Crystal, Symmetry, Functional, Result
InAgRb2Cl6, R-3, HSE06, computed lowest direct bandgap 2.61 eV; computed E_g (with SOC) 2.58 eV
RhAgK2F6, Fm-3m, HSE06, computed lowest direct bandgap 3.84 eV; computed E_g (with SOC) 3.66 eV; computed minimum direct band gap with spin-orbit coupling 3.75 eV
C32H26CoF6N4O6, P-1, r2SCAN+rVV10, computed lowest direct bandgap 1.34 eV
NaNO, P2_1/c, HSE06, computed lowest direct bandgap 5.00 eV; computed E_g (with SOC) 4.90 eV
BiLuTe3, R3m, r2SCAN+rVV10, computed lowest direct bandgap 1.28 eV; computed E_g (with SOC) 0.07 eV
TiZnBi2O6, P4mm, HSE06, computed lowest direct bandgap 3.39 eV; computed E_g (with SOC) 2.25 eV; computed minimum direct band gap with spin-orbit coupling 2.99 eV
UBi2Ag2S6, C2/m, HSE06, computed lowest direct bandgap 1.78 eV
CaSn3P4O14, P2_1/c, HSE06, computed lowest direct bandgap 3.09 eV; computed E_g (with SOC) 3.06 eV; computed minimum direct band gap with spin-orbit coupling 3.06 eV
RhLiNa2O4, P2/m, HSE06, computed lowest direct bandgap 2.31 eV
NiPt2O2(AsO4), C2/c, HSE06, computed lowest direct bandgap 0.38 eV
Mo2Ca3Si4O14, C2/c, HSE06, computed lowest direct bandgap 3.20 eV
Th2BaS5, P2_1/c, HSE06, computed lowest direct bandgap 2.58 eV; computed E_g (with SOC) 2.52 eV; computed minimum direct band gap with spin-orbit coupling 2.52 eV